intermetallic PuCu4Ga (Cmmm, No. 65) by r2SCAN (remark: the magnetic order is undecided) → largest site-resolved magnetic moment 4.89 μB, Js 0.71 T, magnitude of the spin polarisation of the Fermi-level density of states 23 %, energy of the lowest non-ferromagnetic order relative to the ferromagnetic state 1 meV per magnetic atom
bismuth molybdenum oxide BiMoO4 (Pnna, No. 52) by r²SCAN+rVV10 (remark: the magnetic order is undecided) → largest site-resolved magnetic moment 0.47 μB, Js 0.13 T, magnitude of the spin polarisation of the Fermi-level density of states 75 %, energy of the lowest non-ferromagnetic order relative to the ferromagnetic state 2 meV per magnetic atom
Cd11Zn4ZrTe16 (I-42m) by r²SCAN+rVV10 (remark: the magnetic order is undecided) → largest site-resolved magnetic moment 1.03 μB, Js 0.02 T, energy of the lowest non-ferromagnetic order relative to the ferromagnetic state 0.0 meV per magnetic atom
RbWOBr4 (C2) by r²SCAN+rVV10 → largest site-resolved magnetic moment 0.31 μB, Js 0.00 T, energy of the lowest non-ferromagnetic order relative to the ferromagnetic state -2 meV per magnetic atom
ZrVSn (I4/mmm) by r2SCAN → largest site-resolved magnetic moment 1.88 μB, Js 0.00 T, magnitude of the spin polarisation of the Fermi-level density of states 0.00 %, energy of the lowest non-ferromagnetic order relative to the ferromagnetic state -192 meV per magnetic atom
hafnium tin ruthenium fluoride Hf7Sn8RuF48 (I4/mmm, No. 139) by r²SCAN0 (remark: the magnetic order is undecided) → largest site-resolved magnetic moment 1.19 μB, Js 0.02 T
Ba15CuHf16O48 (I4mm) by PBEsol (remark: the magnetic order is undecided) → largest site-resolved magnetic moment 0.54 μB, Js 0.01 T, energy of the lowest non-ferromagnetic order relative to the ferromagnetic state 0.0 meV per magnetic atom
URhGa (P-62m) by r2SCAN → largest site-resolved magnetic moment 1.99 μB, Js 0.00 T, magnitude of the spin polarisation of the Fermi-level density of states 0.00 %, energy of the lowest non-ferromagnetic order relative to the ferromagnetic state -16 meV per magnetic atom; vs observed: saturation moment per atom 0.13 μB (Fe2P type, polycrystal, 4.2 K, spontaneous moment)
NiNb2O6 (C2/c) by r²SCAN+U+rVV10 (remark: the magnetic order is undecided) → largest site-resolved magnetic moment 1.70 μB, Js 0.18 T, energy of the lowest non-ferromagnetic order relative to the ferromagnetic state 0.0 meV per magnetic atom
Ag16Cu8MoP7Se32 (P1, No. 1) by r2SCAN (remark: the magnetic order is undecided) → largest site-resolved magnetic moment 0.68 μB, Js 0.01 T, energy of the lowest non-ferromagnetic order relative to the ferromagnetic state 0.0 meV per magnetic atom
magnesium vanadium oxide MgV4O8 (Imm2, No. 44) by HSE06 → largest site-resolved magnetic moment 1.46 μB, Js 0.00 T, energy of the lowest non-ferromagnetic order relative to the ferromagnetic state -11 meV per magnetic atom
europium erbium tantalum telluride Eu7Er8TaTe16 (R-3m, No. 166) by r²SCAN+rVV10 (remark: 4f moments left out) → largest site-resolved magnetic moment 6.91 μB, Js 0.10 T, magnitude of the spin polarisation of the Fermi-level density of states 3 %, energy of the lowest non-ferromagnetic order relative to the ferromagnetic state -13 meV per magnetic atom
manganese molybdenum nitride Mn31MoN32 (I4/mmm, No. 139) by r2SCAN → largest site-resolved magnetic moment 3.41 μB, Js 0.04 T, magnitude of the spin polarisation of the Fermi-level density of states 2 %, energy of the lowest non-ferromagnetic order relative to the ferromagnetic state -100 meV per magnetic atom
tantalum nitride Ta2N3 (P2_1/m, No. 11) by OFR2 (remark: the magnetic order is undecided) → largest site-resolved magnetic moment 0.06 μB, Js 0.04 T, magnitude of the spin polarisation of the Fermi-level density of states 35 %, energy of the lowest non-ferromagnetic order relative to the ferromagnetic state 2 meV per magnetic atom
Y7Zr8TiN16 (P-1) by r2SCAN → largest site-resolved magnetic moment 0.59 μB, Js 0.02 T, magnitude of the spin polarisation of the Fermi-level density of states 3 %, energy of the lowest non-ferromagnetic order relative to the ferromagnetic state 12 meV per magnetic atom
In24WSi23O72 (C2, No. 5) by r2SCAN (remark: the magnetic order is undecided) → largest site-resolved magnetic moment 0.81 μB, Js 0.01 T
Mg14CdFeSi8O32 (P-1, No. 2) by r²SCAN+U (remark: the magnetic order is undecided) → largest site-resolved magnetic moment 3.49 μB, Js 0.08 T, energy of the lowest non-ferromagnetic order relative to the ferromagnetic state 0.0 meV per magnetic atom
TcAl2 (Cmcm) by r2SCAN → largest site-resolved magnetic moment 0.42 μB, Js 0.00 T, magnitude of the spin polarisation of the Fermi-level density of states 0.00 %, energy of the lowest non-ferromagnetic order relative to the ferromagnetic state -15.8 meV per magnetic atom
K2CoO2 (P21/c) by r2SCAN → largest site-resolved magnetic moment 2.13 μB, Js 0.00 T, energy of the lowest non-ferromagnetic order relative to the ferromagnetic state -104 meV per magnetic atom
Gd2TeO6 (P2_12_12_1, No. 19) by r2SCAN (remark: the magnetic order is undecided) → largest site-resolved magnetic moment 6.87 μB, Js 0.00 T, energy of the lowest non-ferromagnetic order relative to the ferromagnetic state -1 meV per magnetic atom
rubidium oxide RbO2 (Immm, No. 71) by r2SCAN (remark: the magnetic order is undecided) → largest site-resolved magnetic moment 0.32 μB, Js 0.20 T
copper titanium oxide Cu6TiO8 (I422, No. 97) by r2SCAN → largest site-resolved magnetic moment 0.53 μB, Js 0.00 T, energy of the lowest non-ferromagnetic order relative to the ferromagnetic state -90 meV per magnetic atom
calcium molybdenum oxide Ca3Mo2O7 (Cmc2_1, No. 36) by HSE06 → largest site-resolved magnetic moment 0.98 μB, Js 0.00 T, energy of the lowest non-ferromagnetic order relative to the ferromagnetic state -81 meV per magnetic atom
vanadium tungsten selenide VW17Se36 (P-6m2, No. 187) by HSE06+D3 → largest site-resolved magnetic moment 0.18 μB, Js 0.00 T